Calculated properties

WCo12 in Im-3 by SevenNet-l3i5 (machine-learned potential) -> longitudinal speed of sound in a polycrystal 5.004 km/s, transverse speed of sound in a polycrystal 1.761 km/s, elastic Debye temperature 264.1 K